Relaxed structures from a DFT study of the reaction O-SiCl3* + H2O → O-SiCl2(OH)* + HCl (co-reactant's ligand exchange; following O-H* + SiCl4 → O-SiCl3* + HCl; the grafted Si is bonded to one O of the surface) on amorphous InGaZnO4 with 6.9 OH per nm²

They can include metastable forms and reference structures, such as a clean host or a free molecule. Learned potentials proposed many of the starting structures, and made any amorphous part.

A slab (Cl3Ga12H13In12O55SiZn12), relaxed in r2SCAN+rVV10 with the first 49 atoms held:
108
Lattice="10.829 0 0 0.3179 10.7511 0 0 0 30" pbc="T T F"
H 6.159 1.301 6.038
H 9.985 6.903 6
O 6.706 1.677 6.732
H 1.832 8.44 6.737
O 10.09 6.826 6.95
O 8.868 9.608 7.05
H 6.772 5.285 7.134
O 2.513 8.651 7.381
H 3.297 10.146 7.561
Zn 3.717 7.121 7.902
Zn 6.086 3.032 8.03
O 6.423 4.947 7.963
O 2.601 5.678 8.016
In 7.698 0.346 8.124
Zn 0.766 6.134 8.088
Ga 9.493 8.29 8.071
O 3.888 10.652 8.162
O 5.386 7.717 8.442
O 4.489 2.702 9.114
O 0.259 7.92 9.051
O 1.716 3.176 9.243
Zn 1.709 9.127 9.236
Ga 4.83 9.322 9.173
O 7.258 2.042 9.269
In 2.622 1.39 9.402
H 9.552 5.044 9.396
O 10.501 5.272 9.447
O 8.415 7.617 9.45
O 6.345 10.305 9.376
In 3.377 4.463 9.578
In 6.727 6.307 9.645
O 9.246 10.39 9.787
O 0.994 0.127 9.881
O 3.435 8.628 10.243
In 5.629 1.426 10.6
O 8.09 4.944 10.619
O 4.987 5.459 10.582
Ga 10.218 0.599 10.681
O 9.913 2.411 10.734
Zn 8.079 2.971 10.749
In 10.23 7.105 10.838
In 7.68 9.351 10.783
In 0.573 3.853 10.89
O 3.678 0.929 11.12
O 2.184 5.177 11.183
Zn 4.381 7.154 11.381
O 6.286 7.765 11.385
O 6.467 2.804 11.964
Zn 2.419 8.978 11.968
O 0.557 8.51 11.886
O 6.593 0.08 11.968
O 1.539 2.361 12.116
O 10.398 5.539 12.209
Zn 5.667 4.566 12.292
Ga 8.677 4.981 12.433
O 9.962 0.344 12.525
O 8.758 8.312 12.479
Ga 2.895 1.189 12.867
O 3.313 7.319 12.908
Ga 7.092 7.535 13.063
Ga 10.276 9.34 13.097
O 8.908 3.311 13.209
O 7.182 5.713 13.218
In 2.314 5.428 13.276
O 3.056 10.105 13.319
In 10.752 2.182 13.444
In 6.549 1.263 13.6
O 4.25 4.579 13.645
O 4.461 1.646 13.866
O 6.022 8.451 14.204
Zn 4.105 8.621 14.167
O 1.617 1.323 14.447
O 0.964 4.063 14.525
Ga 4.726 3.23 14.771
O 1.344 6.594 14.816
O 10.774 9.603 14.852
O 7.448 0.009 15.032
O 6.605 2.948 15.027
Ga 8.407 3.384 15.014
Zn 1.885 10.287 15.198
H 1.873 7.282 15.278
O 9.735 2.13 15.45
O 9.116 4.98 15.562
Ga 6.914 9.236 15.626
Zn 9.218 0.324 15.734
Ga 0.243 5.365 15.745
O 2.895 8.688 15.731
O 8.245 8.001 15.924
In 1.485 2.546 16.095
O 3.609 3.066 16.26
Zn 10.257 8.479 16.346
Cl 4.933 6.102 16.491
H 3.439 8.816 16.521
Ga 8.574 6.366 16.664
O 5.606 9.491 16.855
O 1.405 0.667 17.012
H 3.786 3.701 16.965
O 10.387 6.696 16.97
O 0.967 4.275 17.176
H 5.561 10.401 17.164
O 10.013 10.14 17.398
H 0.623 0.415 17.525
H 0.54 4.354 18.034
O 7.499 5.799 18.005
H 9.364 10.088 18.105
Si 5.942 5.817 18.262
Cl 5.325 4.005 18.988
Cl 5.358 7.237 19.58

A slab (Cl3Ga12H15In12O56SiZn12), relaxed in r2SCAN+rVV10 with the first 49 atoms held:
111
Lattice="10.829 0 0 0.3179 10.7511 0 0 0 30" pbc="T T F"
H 6.159 1.301 6.038
H 9.985 6.903 6
O 6.706 1.677 6.732
H 1.832 8.44 6.737
O 10.09 6.826 6.95
O 8.868 9.608 7.05
H 6.772 5.285 7.134
O 2.513 8.651 7.381
H 3.297 10.146 7.561
Zn 3.717 7.121 7.902
Zn 6.086 3.032 8.03
O 6.423 4.947 7.963
O 2.601 5.678 8.016
In 7.698 0.346 8.124
Zn 0.766 6.134 8.088
Ga 9.493 8.29 8.071
O 3.888 10.652 8.162
O 5.386 7.717 8.442
O 4.489 2.702 9.114
O 0.259 7.92 9.051
O 1.716 3.176 9.243
Zn 1.709 9.127 9.236
Ga 4.83 9.322 9.173
O 7.258 2.042 9.269
In 2.622 1.39 9.402
H 9.552 5.044 9.396
O 10.501 5.272 9.447
O 8.415 7.617 9.45
O 6.345 10.305 9.376
In 3.377 4.463 9.578
In 6.727 6.307 9.645
O 9.246 10.39 9.787
O 0.994 0.127 9.881
O 3.435 8.628 10.243
In 5.629 1.426 10.6
O 8.09 4.944 10.619
O 4.987 5.459 10.582
Ga 10.218 0.599 10.681
O 9.913 2.411 10.734
Zn 8.079 2.971 10.749
In 10.23 7.105 10.838
In 7.68 9.351 10.783
In 0.573 3.853 10.89
O 3.678 0.929 11.12
O 2.184 5.177 11.183
Zn 4.381 7.154 11.381
O 6.286 7.765 11.385
O 6.467 2.804 11.964
Zn 2.419 8.978 11.968
O 0.554 8.524 11.859
O 6.57 0.072 11.956
O 1.532 2.366 12.133
O 10.401 5.537 12.211
Zn 5.674 4.575 12.283
Ga 8.684 4.979 12.431
O 9.963 0.343 12.519
O 8.758 8.309 12.475
Ga 2.907 1.192 12.868
O 3.325 7.315 12.915
Ga 7.1 7.534 13.062
Ga 10.282 9.343 13.112
O 8.906 3.305 13.216
O 7.187 5.709 13.222
In 2.331 5.41 13.278
O 3.08 10.107 13.307
In 10.749 2.135 13.474
In 6.6 1.275 13.571
O 4.275 4.571 13.651
O 4.499 1.636 13.864
Zn 4.119 8.637 14.148
O 6.035 8.449 14.235
O 1.653 1.328 14.453
O 0.967 4.054 14.546
Ga 4.737 3.214 14.769
O 10.914 9.489 14.801
O 1.456 6.541 14.874
O 7.907 10.71 14.858
Ga 8.442 3.422 15.016
O 6.632 2.924 15.109
Zn 1.867 10.284 15.181
H 1.925 7.297 15.286
O 9.736 2.154 15.493
O 9.156 5 15.579
Ga 7.039 9.252 15.555
O 2.955 8.719 15.739
Ga 0.294 5.369 15.777
O 8.303 7.971 15.87
In 1.494 2.535 16.108
Zn 8.872 0.602 16.187
O 3.628 3.088 16.269
Zn 10.29 8.514 16.282
Cl 5.005 6.117 16.434
H 3.387 8.839 16.591
Ga 8.643 6.382 16.681
H 6.835 1.963 16.813
H 3.745 3.801 16.908
O 1.419 0.66 17.026
O 10.443 6.727 16.979
O 6.106 9.874 17
O 1.01 4.271 17.208
H 6.649 0.556 17.424
O 7.274 1.329 17.413
O 10.024 10.12 17.424
H 0.605 0.4 17.484
H 5.927 9.222 17.685
O 7.537 5.843 18.019
H 0.569 4.334 18.059
Si 5.977 5.895 18.23
H 9.529 10.003 18.239
Cl 5.279 4.194 19.095
Cl 5.413 7.476 19.404

A slab (Cl3Ga12H15In12O56SiZn12), relaxed in r2SCAN+rVV10 with the first 49 atoms held:
111
Lattice="10.829 0 0 0.3179 10.7511 0 0 0 30" pbc="T T F"
H 6.159 1.301 6.038
H 9.985 6.903 6
O 6.706 1.677 6.732
H 1.832 8.44 6.737
O 10.09 6.826 6.95
O 8.868 9.608 7.05
H 6.772 5.285 7.134
O 2.513 8.651 7.381
H 3.297 10.146 7.561
Zn 3.717 7.121 7.902
Zn 6.086 3.032 8.03
O 6.423 4.947 7.963
O 2.601 5.678 8.016
In 7.698 0.346 8.124
Zn 0.766 6.134 8.088
Ga 9.493 8.29 8.071
O 3.888 10.652 8.162
O 5.386 7.717 8.442
O 4.489 2.702 9.114
O 0.259 7.92 9.051
O 1.716 3.176 9.243
Zn 1.709 9.127 9.236
Ga 4.83 9.322 9.173
O 7.258 2.042 9.269
In 2.622 1.39 9.402
H 9.552 5.044 9.396
O 10.501 5.272 9.447
O 8.415 7.617 9.45
O 6.345 10.305 9.376
In 3.377 4.463 9.578
In 6.727 6.307 9.645
O 9.246 10.39 9.787
O 0.994 0.127 9.881
O 3.435 8.628 10.243
In 5.629 1.426 10.6
O 8.09 4.944 10.619
O 4.987 5.459 10.582
Ga 10.218 0.599 10.681
O 9.913 2.411 10.734
Zn 8.079 2.971 10.749
In 10.23 7.105 10.838
In 7.68 9.351 10.783
In 0.573 3.853 10.89
O 3.678 0.929 11.12
O 2.184 5.177 11.183
Zn 4.381 7.154 11.381
O 6.286 7.765 11.385
O 6.467 2.804 11.964
Zn 2.419 8.978 11.968
O 0.563 8.496 11.893
O 6.604 0.084 11.973
O 1.539 2.354 12.098
O 10.38 5.52 12.206
Zn 5.676 4.575 12.292
O 9.968 0.335 12.523
Ga 8.669 4.938 12.471
O 8.764 8.314 12.484
Ga 2.903 1.187 12.864
O 3.329 7.326 12.915
Ga 7.099 7.534 13.054
Ga 10.285 9.335 13.101
O 7.176 5.716 13.218
O 8.878 3.282 13.293
In 2.324 5.438 13.269
O 3.072 10.1 13.312
In 10.752 2.188 13.421
In 6.597 1.305 13.584
O 4.255 4.591 13.639
O 4.475 1.629 13.857
O 6.058 8.461 14.216
Zn 4.135 8.634 14.159
O 1.642 1.328 14.424
O 1 4.089 14.504
Ga 4.71 3.22 14.743
O 1.348 6.633 14.796
O 10.791 9.599 14.857
O 6.586 2.964 15.003
O 7.491 0.068 15.052
Ga 8.448 3.353 15.175
Zn 1.912 10.295 15.177
H 1.882 7.313 15.262
O 9.874 2.124 15.439
O 9.158 5.04 15.484
Ga 6.93 9.299 15.619
Zn 9.283 0.34 15.737
Ga 0.268 5.391 15.713
O 2.918 8.696 15.725
O 8.241 8.073 16.03
In 1.455 2.545 16.07
O 3.603 3.113 16.254
Zn 10.294 8.51 16.388
H 3.461 8.848 16.511
Cl 4.88 6.219 16.576
Ga 8.61 6.398 16.611
H 3.667 3.888 16.826
O 5.589 9.594 16.809
O 1.459 0.669 17.002
O 10.409 6.715 16.974
H 5.462 10.528 16.999
H 7.063 2.7 17.107
O 0.985 4.299 17.15
O 7.961 3.027 17.271
O 10.074 10.177 17.419
H 0.681 0.412 17.519
H 7.829 3.902 17.693
O 7.509 5.668 17.897
H 0.565 4.391 18.009
H 9.413 10.142 18.116
Si 5.984 5.932 18.276
Cl 5.247 4.244 19.168
Cl 5.731 7.493 19.527

A slab (Cl3Ga12H15In12O56SiZn12), relaxed in r2SCAN+rVV10 with the first 49 atoms held:
111
Lattice="10.829 0 0 0.3179 10.7511 0 0 0 30" pbc="T T F"
H 6.159 1.301 6.038
H 9.985 6.903 6
O 6.706 1.677 6.732
H 1.832 8.44 6.737
O 10.09 6.826 6.95
O 8.868 9.608 7.05
H 6.772 5.285 7.134
O 2.513 8.651 7.381
H 3.297 10.146 7.561
Zn 3.717 7.121 7.902
Zn 6.086 3.032 8.03
O 6.423 4.947 7.963
O 2.601 5.678 8.016
In 7.698 0.346 8.124
Zn 0.766 6.134 8.088
Ga 9.493 8.29 8.071
O 3.888 10.652 8.162
O 5.386 7.717 8.442
O 4.489 2.702 9.114
O 0.259 7.92 9.051
O 1.716 3.176 9.243
Zn 1.709 9.127 9.236
Ga 4.83 9.322 9.173
O 7.258 2.042 9.269
In 2.622 1.39 9.402
H 9.552 5.044 9.396
O 10.501 5.272 9.447
O 8.415 7.617 9.45
O 6.345 10.305 9.376
In 3.377 4.463 9.578
In 6.727 6.307 9.645
O 9.246 10.39 9.787
O 0.994 0.127 9.881
O 3.435 8.628 10.243
In 5.629 1.426 10.6
O 8.09 4.944 10.619
O 4.987 5.459 10.582
Ga 10.218 0.599 10.681
O 9.913 2.411 10.734
Zn 8.079 2.971 10.749
In 10.23 7.105 10.838
In 7.68 9.351 10.783
In 0.573 3.853 10.89
O 3.678 0.929 11.12
O 2.184 5.177 11.183
Zn 4.381 7.154 11.381
O 6.286 7.765 11.385
O 6.467 2.804 11.964
Zn 2.419 8.978 11.968
O 0.56 8.51 11.88
O 6.594 0.082 11.963
O 1.542 2.365 12.118
O 10.394 5.537 12.21
Zn 5.665 4.568 12.293
Ga 8.673 4.979 12.436
O 9.963 0.346 12.521
O 8.761 8.315 12.467
Ga 2.901 1.189 12.868
O 3.316 7.312 12.912
Ga 7.102 7.542 13.07
Ga 10.277 9.342 13.093
O 8.909 3.314 13.224
O 7.18 5.718 13.221
In 2.313 5.416 13.277
O 3.058 10.102 13.322
In 10.755 2.177 13.447
In 6.572 1.273 13.588
O 4.245 4.557 13.643
O 4.475 1.627 13.866
O 6.027 8.493 14.195
Zn 4.112 8.618 14.154
O 1.634 1.329 14.446
O 0.956 4.056 14.537
Ga 4.727 3.211 14.774
O 1.355 6.576 14.822
O 10.808 9.602 14.831
O 7.493 0.027 15.003
O 6.608 2.942 15.033
Ga 8.413 3.367 15.032
Zn 1.884 10.287 15.183
H 1.88 7.279 15.265
O 9.754 2.12 15.455
O 9.113 4.943 15.634
Ga 7.008 9.232 15.579
O 8.313 7.952 15.726
O 2.91 8.685 15.724
Zn 9.244 0.319 15.789
Ga 0.253 5.353 15.765
In 1.47 2.532 16.105
O 3.605 3.036 16.258
Zn 10.314 8.478 16.333
Cl 4.999 6.075 16.378
Ga 8.594 6.4 16.64
H 3.366 8.738 16.572
O 1.398 0.644 17.005
H 3.822 3.609 17.003
O 10.405 6.699 16.969
O 5.917 9.452 17.031
H 5.602 10.359 17.103
O 0.987 4.266 17.196
O 10.021 10.094 17.398
H 0.624 0.378 17.527
H 0.552 4.336 18.05
O 7.489 6.075 18.046
H 9.309 9.905 18.044
Si 5.932 5.845 18.193
H 7.088 9.28 18.37
Cl 5.522 3.939 18.816
O 7.894 9.253 18.93
H 7.908 8.369 19.308
Cl 5.089 7.113 19.531

A slab (Cl3Ga12H15In12O56SiZn12), relaxed in r2SCAN+rVV10 with the first 49 atoms held:
111
Lattice="10.829 0 0 0.3179 10.7511 0 0 0 30" pbc="T T F"
H 6.159 1.301 6.038
H 9.985 6.903 6
O 6.706 1.677 6.732
H 1.832 8.44 6.737
O 10.09 6.826 6.95
O 8.868 9.608 7.05
H 6.772 5.285 7.134
O 2.513 8.651 7.381
H 3.297 10.146 7.561
Zn 3.717 7.121 7.902
Zn 6.086 3.032 8.03
O 6.423 4.947 7.963
O 2.601 5.678 8.016
In 7.698 0.346 8.124
Zn 0.766 6.134 8.088
Ga 9.493 8.29 8.071
O 3.888 10.652 8.162
O 5.386 7.717 8.442
O 4.489 2.702 9.114
O 0.259 7.92 9.051
O 1.716 3.176 9.243
Zn 1.709 9.127 9.236
Ga 4.83 9.322 9.173
O 7.258 2.042 9.269
In 2.622 1.39 9.402
H 9.552 5.044 9.396
O 10.501 5.272 9.447
O 8.415 7.617 9.45
O 6.345 10.305 9.376
In 3.377 4.463 9.578
In 6.727 6.307 9.645
O 9.246 10.39 9.787
O 0.994 0.127 9.881
O 3.435 8.628 10.243
In 5.629 1.426 10.6
O 8.09 4.944 10.619
O 4.987 5.459 10.582
Ga 10.218 0.599 10.681
O 9.913 2.411 10.734
Zn 8.079 2.971 10.749
In 10.23 7.105 10.838
In 7.68 9.351 10.783
In 0.573 3.853 10.89
O 3.678 0.929 11.12
O 2.184 5.177 11.183
Zn 4.381 7.154 11.381
O 6.286 7.765 11.385
O 6.467 2.804 11.964
Zn 2.419 8.978 11.968
O 0.558 8.506 11.89
O 6.595 0.077 11.969
O 1.536 2.358 12.115
O 10.399 5.544 12.211
Zn 5.666 4.565 12.289
Ga 8.677 4.988 12.434
O 9.968 0.343 12.527
O 8.752 8.314 12.489
Ga 2.897 1.188 12.865
O 3.316 7.319 12.909
Ga 7.084 7.536 13.062
Ga 10.277 9.341 13.099
O 8.907 3.315 13.194
O 7.175 5.715 13.215
In 2.314 5.428 13.273
O 3.063 10.103 13.318
In 10.761 2.186 13.464
In 6.554 1.258 13.599
O 4.253 4.588 13.649
O 4.473 1.655 13.846
O 6.027 8.455 14.221
Zn 4.103 8.619 14.167
O 1.631 1.324 14.447
O 0.995 4.043 14.522
Ga 4.719 3.241 14.769
O 1.354 6.566 14.828
O 10.763 9.591 14.86
Ga 8.413 3.389 15
O 7.425 0.006 15.059
O 6.611 2.93 15.055
Zn 1.87 10.295 15.2
H 1.863 7.275 15.279
O 9.705 2.114 15.418
O 9.127 5.001 15.503
Ga 6.934 9.211 15.644
Zn 9.214 0.317 15.746
Ga 0.242 5.331 15.74
O 2.879 8.686 15.722
O 8.241 7.99 16.027
In 1.626 2.561 16.099
O 3.694 3.093 16.315
Zn 10.262 8.471 16.372
H 3.377 8.821 16.537
Cl 4.925 6.166 16.561
Ga 8.607 6.324 16.69
H 6.159 1.768 16.794
H 4.221 2.444 16.874
O 5.657 9.613 16.889
O 1.476 0.669 17.003
O 10.415 6.681 16.971
O 0.762 4.146 17.174
H 5.355 0.524 17.252
O 5.452 1.497 17.398
O 10.042 10.144 17.402
H 0.7 0.457 17.539
H 5.705 9.063 17.68
H 1.082 4.531 17.994
O 7.513 5.654 17.965
H 9.411 10.117 18.126
Si 5.98 5.857 18.292
Cl 5.207 4.267 19.267
Cl 5.682 7.511 19.476

A slab (Cl3Ga12H13In12O55SiZn12), relaxed in r2SCAN+rVV10 with the first 49 atoms held:
108
Lattice="10.829 0 0 0.3179 10.7511 0 0 0 30" pbc="T T F"
H 6.159 1.301 6.038
H 9.985 6.903 6
O 6.706 1.677 6.732
H 1.832 8.44 6.737
O 10.09 6.826 6.95
O 8.868 9.608 7.05
H 6.772 5.285 7.134
O 2.513 8.651 7.381
H 3.297 10.146 7.561
Zn 3.717 7.121 7.902
Zn 6.086 3.032 8.03
O 6.423 4.947 7.963
O 2.601 5.678 8.016
In 7.698 0.346 8.124
Zn 0.766 6.134 8.088
Ga 9.493 8.29 8.071
O 3.888 10.652 8.162
O 5.386 7.717 8.442
O 4.489 2.702 9.114
O 0.259 7.92 9.051
O 1.716 3.176 9.243
Zn 1.709 9.127 9.236
Ga 4.83 9.322 9.173
O 7.258 2.042 9.269
In 2.622 1.39 9.402
H 9.552 5.044 9.396
O 10.501 5.272 9.447
O 8.415 7.617 9.45
O 6.345 10.305 9.376
In 3.377 4.463 9.578
In 6.727 6.307 9.645
O 9.246 10.39 9.787
O 0.994 0.127 9.881
O 3.435 8.628 10.243
In 5.629 1.426 10.6
O 8.09 4.944 10.619
O 4.987 5.459 10.582
Ga 10.218 0.599 10.681
O 9.913 2.411 10.734
Zn 8.079 2.971 10.749
In 10.23 7.105 10.838
In 7.68 9.351 10.783
In 0.573 3.853 10.89
O 3.678 0.929 11.12
O 2.184 5.177 11.183
Zn 4.381 7.154 11.381
O 6.286 7.765 11.385
O 6.467 2.804 11.964
Zn 2.419 8.978 11.968
O 0.558 8.511 11.884
O 6.594 0.081 11.968
O 1.538 2.361 12.117
O 10.397 5.54 12.21
Zn 5.666 4.566 12.292
Ga 8.676 4.981 12.433
O 9.96 0.345 12.524
O 8.758 8.313 12.477
Ga 2.894 1.189 12.866
O 3.311 7.318 12.907
Ga 7.094 7.537 13.065
Ga 10.275 9.341 13.094
O 8.908 3.313 13.212
O 7.182 5.714 13.219
In 2.312 5.426 13.276
O 3.055 10.105 13.32
In 10.751 2.183 13.445
In 6.547 1.261 13.601
O 4.249 4.577 13.644
O 4.459 1.646 13.864
O 6.019 8.458 14.199
Zn 4.103 8.618 14.166
O 1.616 1.323 14.448
O 0.959 4.061 14.526
Ga 4.724 3.229 14.771
O 1.347 6.589 14.821
O 10.779 9.607 14.847
O 7.443 0.012 15.038
O 6.603 2.947 15.026
Ga 8.404 3.381 15.016
Zn 1.89 10.287 15.195
H 1.877 7.277 15.281
O 9.733 2.126 15.45
O 9.113 4.97 15.581
Ga 6.921 9.229 15.621
Zn 9.217 0.319 15.733
Ga 0.243 5.361 15.749
O 2.897 8.684 15.731
O 8.26 7.991 15.877
In 1.482 2.542 16.097
O 3.603 3.065 16.257
Zn 10.272 8.473 16.331
Cl 4.953 6.08 16.468
H 3.441 8.808 16.522
Ga 8.576 6.374 16.66
O 5.627 9.445 16.873
O 1.405 0.662 17.014
H 3.784 3.696 16.965
O 10.391 6.697 16.969
O 0.967 4.271 17.182
H 5.597 10.334 17.236
O 10.013 10.128 17.393
H 0.62 0.407 17.521
H 0.53 4.343 18.034
O 7.502 5.872 18.026
H 9.368 10.07 18.102
Si 5.941 5.811 18.253
Cl 5.394 3.959 18.937
Cl 5.266 7.174 19.587

A slab (Cl2Ga12H14In12O56SiZn12), relaxed in r2SCAN+rVV10 with the first 49 atoms held:
109
Lattice="10.829 0 0 0.3179 10.7511 0 0 0 30" pbc="T T F"
H 6.159 1.301 6.038
H 9.985 6.903 6
O 6.706 1.677 6.732
H 1.832 8.44 6.737
O 10.09 6.826 6.95
O 8.868 9.608 7.05
H 6.772 5.285 7.134
O 2.513 8.651 7.381
H 3.297 10.146 7.561
Zn 3.717 7.121 7.902
Zn 6.086 3.032 8.03
O 6.423 4.947 7.963
O 2.601 5.678 8.016
In 7.698 0.346 8.124
Zn 0.766 6.134 8.088
Ga 9.493 8.29 8.071
O 3.888 10.652 8.162
O 5.386 7.717 8.442
O 4.489 2.702 9.114
O 0.259 7.92 9.051
O 1.716 3.176 9.243
Zn 1.709 9.127 9.236
Ga 4.83 9.322 9.173
O 7.258 2.042 9.269
In 2.622 1.39 9.402
H 9.552 5.044 9.396
O 10.501 5.272 9.447
O 8.415 7.617 9.45
O 6.345 10.305 9.376
In 3.377 4.463 9.578
In 6.727 6.307 9.645
O 9.246 10.39 9.787
O 0.994 0.127 9.881
O 3.435 8.628 10.243
In 5.629 1.426 10.6
O 8.09 4.944 10.619
O 4.987 5.459 10.582
Ga 10.218 0.599 10.681
O 9.913 2.411 10.734
Zn 8.079 2.971 10.749
In 10.23 7.105 10.838
In 7.68 9.351 10.783
In 0.573 3.853 10.89
O 3.678 0.929 11.12
O 2.184 5.177 11.183
Zn 4.381 7.154 11.381
O 6.286 7.765 11.385
O 6.467 2.804 11.964
Zn 2.419 8.978 11.968
O 0.556 8.505 11.891
O 6.592 0.078 11.968
O 1.538 2.349 12.108
O 10.401 5.54 12.209
Zn 5.677 4.577 12.273
Ga 8.68 4.987 12.435
O 9.968 0.339 12.526
O 8.754 8.316 12.485
Ga 2.892 1.183 12.863
O 3.305 7.326 12.902
Ga 7.087 7.541 13.068
Ga 10.28 9.337 13.107
O 8.899 3.297 13.176
O 7.178 5.715 13.21
In 2.299 5.448 13.277
O 3.048 10.108 13.321
In 10.766 2.174 13.446
In 6.557 1.258 13.599
O 4.256 4.611 13.623
O 4.474 1.654 13.842
O 6.008 8.44 14.216
Zn 4.09 8.621 14.174
O 1.643 1.341 14.46
O 0.984 4.074 14.512
Ga 4.699 3.248 14.721
O 1.322 6.61 14.822
O 10.766 9.604 14.866
Ga 8.434 3.388 14.98
O 7.428 0.025 15.055
O 6.604 2.958 15.081
Zn 1.879 10.301 15.217
H 1.853 7.29 15.292
O 9.734 2.121 15.412
O 9.118 5.012 15.457
Ga 6.889 9.242 15.638
Ga 0.225 5.369 15.737
O 2.892 8.694 15.739
Zn 9.211 0.326 15.751
O 8.223 8.012 15.927
In 1.52 2.579 16.105
O 3.614 3.19 16.228
Zn 10.225 8.474 16.365
H 3.45 8.842 16.517
Ga 8.52 6.348 16.615
H 6.299 3.035 16.788
O 5.548 9.506 16.826
O 1.429 0.693 17.013
O 10.329 6.682 16.964
H 4.099 3.291 17.061
O 0.885 4.26 17.179
H 5.57 10.37 17.247
O 10.021 10.146 17.403
H 0.658 0.451 17.548
O 5.992 3.301 17.69
O 7.297 5.676 17.753
H 0.303 4.233 17.947
H 9.399 10.128 18.135
Si 7.017 4.29 18.474
Cl 8.802 3.228 18.636
Cl 6.253 4.563 20.326

A slab (Cl2Ga12H14In12O56SiZn12), relaxed in r2SCAN+rVV10 with the first 49 atoms held:
109
Lattice="10.829 0 0 0.3179 10.7511 0 0 0 30" pbc="T T F"
H 6.159 1.301 6.038
H 9.985 6.903 6
O 6.706 1.677 6.732
H 1.832 8.44 6.737
O 10.09 6.826 6.95
O 8.868 9.608 7.05
H 6.772 5.285 7.134
O 2.513 8.651 7.381
H 3.297 10.146 7.561
Zn 3.717 7.121 7.902
Zn 6.086 3.032 8.03
O 6.423 4.947 7.963
O 2.601 5.678 8.016
In 7.698 0.346 8.124
Zn 0.766 6.134 8.088
Ga 9.493 8.29 8.071
O 3.888 10.652 8.162
O 5.386 7.717 8.442
O 4.489 2.702 9.114
O 0.259 7.92 9.051
O 1.716 3.176 9.243
Zn 1.709 9.127 9.236
Ga 4.83 9.322 9.173
O 7.258 2.042 9.269
In 2.622 1.39 9.402
H 9.552 5.044 9.396
O 10.501 5.272 9.447
O 8.415 7.617 9.45
O 6.345 10.305 9.376
In 3.377 4.463 9.578
In 6.727 6.307 9.645
O 9.246 10.39 9.787
O 0.994 0.127 9.881
O 3.435 8.628 10.243
In 5.629 1.426 10.6
O 8.09 4.944 10.619
O 4.987 5.459 10.582
Ga 10.218 0.599 10.681
O 9.913 2.411 10.734
Zn 8.079 2.971 10.749
In 10.23 7.105 10.838
In 7.68 9.351 10.783
In 0.573 3.853 10.89
O 3.678 0.929 11.12
O 2.184 5.177 11.183
Zn 4.381 7.154 11.381
O 6.286 7.765 11.385
O 6.467 2.804 11.964
Zn 2.419 8.978 11.968
O 0.559 8.51 11.884
O 6.564 0.063 11.975
O 1.548 2.371 12.115
O 10.395 5.539 12.211
Zn 5.651 4.553 12.293
Ga 8.678 4.969 12.435
O 9.958 0.34 12.521
O 8.757 8.309 12.471
Ga 2.91 1.205 12.876
O 3.304 7.315 12.904
Ga 7.105 7.519 13.058
Ga 10.274 9.337 13.094
O 8.916 3.302 13.211
O 7.182 5.697 13.223
In 2.312 5.416 13.28
O 3.089 10.106 13.313
In 10.757 2.176 13.433
In 6.527 1.271 13.593
O 4.266 4.613 13.676
O 4.46 1.712 13.861
Zn 4.108 8.624 14.15
O 6.004 8.318 14.269
O 1.61 1.301 14.433
O 0.963 4.051 14.527
Ga 4.753 3.281 14.842
O 1.354 6.574 14.839
O 10.803 9.593 14.839
O 6.631 2.9 15.033
Ga 8.42 3.358 15.018
O 7.793 10.733 14.963
Zn 1.904 10.27 15.192
H 1.887 7.261 15.297
O 9.757 2.11 15.451
H 5.257 5.927 15.52
O 9.121 4.951 15.579
Ga 6.959 9.221 15.592
Zn 9.229 0.302 15.707
O 2.92 8.666 15.733
Ga 0.247 5.342 15.761
O 8.312 7.99 15.785
In 1.455 2.511 16.092
O 5.323 5.235 16.193
O 3.57 2.967 16.26
Zn 10.292 8.457 16.321
H 3.45 8.798 16.532
Ga 8.571 6.381 16.614
O 5.69 9.506 16.849
O 1.39 0.626 17.004
O 10.377 6.682 16.978
H 3.812 3.425 17.073
H 5.652 10.424 17.133
O 0.949 4.24 17.184
O 10 10.111 17.376
H 0.601 0.363 17.501
Si 5.802 5.557 17.73
O 7.311 6.012 17.852
H 0.529 4.323 18.044
H 9.349 10.053 18.079
Cl 4.51 6.873 18.577
Cl 5.547 3.756 18.681
